Calculated properties

Within harmonic transition-state theory on RPBE//rev-vdW-DF2, the reaction CH2CHO* + O* → CH2CO* + OH* on Ru(0001) is found to have a log10 of the site-normalized forward rate constant in s⁻¹ at unit coverages, 200 °C of 0.3, a log10 of the site-normalized forward rate constant in s⁻¹ at unit coverages, 300 °C of 2.6, a log10 of the site-normalized forward rate constant in s⁻¹ at unit coverages, 400 °C of 4.2 and a lg(k$_{rev}$/s⁻¹) at 300 °C, site-normalised, unit coverages of 4.8.